With DFT (LDA), we obtain for Sb substituting for Ge (site 4 of 5) in PbGe7 in Pmm2, no. 25 (site fraction 1/28) (remark: doubtful: it includes the strain energy of another functional's geometry) a substitution energy of 0.63 eV.
With MACE-MPA-0 (machine-learned potential), we obtain for Ta substituting for Zr in C16 Zr2Ni in I4/mcm (1 in 16) a substitution energy of 0.42 eV.
Calculations on As substituting for Se in HfZrS2Se2 in P-3m1, no. 164 (site fraction 1/8) with PBE+D3(BJ) yield a substitution energy of 2.00 eV.
Calculations on Ga substituting for Cd (site 2 of 2) in Mg2CdZnO4 in Cm (1 in 4) with AM05 (remark: doubtful: it includes the strain energy of another functional's geometry) yield a substitution energy of -0.72 eV.